DFT results

r2SCAN+rVV10 predicts that Ag2Nb3S5F [P63cm] has a volumetric mass density of 5.16 g/cc, an energy relative to competing phases of 99 meV atom⁻¹ and an E_coh of 5.08 eV atom⁻¹.
r²SCAN gives a (0001)-oriented surface of CsKAs [R-3m, No. 166] a work function of 1.58 eV.
r2SCAN+rVV10 predicts that SnMo4Tc2Se8 [P-1, No. 2] has a min. optical phonon freq. (Γ point) of -15 1/cm and a highest phonon frequency at Γ with the non-analytical term correction of 338 1/cm.
r2SCAN+rVV10 predicts that a (110)-oriented surface of MgBe3Se4 [P-43m, No. 215] has a surface energy σ of 0.60 J m⁻².